First-principles data

According to r2SCAN, Mg6Pd2Ga in Immm has a ΔHf of -0.38 eV atom⁻¹.

According to r2SCAN, tetragonal LaNiRhGaP in P4/nmm has a C_abs/V of a small sphere in water (400–700 nm) of 20 μm²/μm³ and a C_abs/V of a small sphere in water (700–1350 nm) of 7.3 μm²/μm³.

According to r2SCAN+rVV10, orthorhombic Ba₃SeS₂ in Immm has an electron effective mass m* of 0.44 mₑ.

According to r2SCAN shifted to the HSE06 gap, orthorhombic Ba₄RhIr₂O₁₀ in Cmc2₁ has a long-wavelength refractive index of 2.90, a high-frequency dielectric constant of 8.39, a 589 nm refractive index of 3.86, a Δn(λ → ∞) of 0.497, a double refraction for 589 nm light of 2.114 and a threshold energy for direct absorption of 1 per micrometer of 1.33 eV.